## initially bare monoclinic HfO2(-111), then modified (O replaced by 2 Br: 0.8 per nm²), recoil ejection of Br from the surface, outward normal impulse on the bromine atom, bound to the surface via 2 hafnium neighbors and recessed 0.20 Å from the highest atom, recoil energy 5.881 eV, one trajectory in a 1.31 nm² cell at 0 K
r2SCAN molecular dynamics results
remark: the fragment may still share charge with the slab where its flight was stopped
peak restoring force on Br: 1.91 eV/Å
height gained by the bromine atom at the force maximum: 0.82 Å
emission angle with respect to the normal at the moment the bromine escapes the surface: 11 deg
lateral kinetic energy of the Br atom as it clears the surface: 0.06 eV
slab kinetic energy as the Br atom clears the surface: 0.10 eV
maximum atomic displacement in the slab as the Br atom clears the surface: 0.23 Å

## clean Cu(111) surface after addition of 9.1 Br/nm², recoil ejection of Br from the surface, single recoil event of 2.922 eV, outermost Br knocked outward at 0° to the surface normal, 1 Br-Cu bond to the substrate, 0.66 nm² supercell at 0 K
r2SCAN molecular dynamics results
peak restoring force on Br: 1.48 eV/Å
height gained by the bromine atom at the force maximum: 0.57 Å
emission angle with respect to the normal at the moment the bromine escapes the surface: 24 deg
lateral kinetic energy of the Br atom as it clears the surface: 0.07 eV
slab kinetic energy as the Br atom clears the surface: 0.30 eV
maximum atomic displacement in the slab as the Br atom clears the surface: 0.60 Å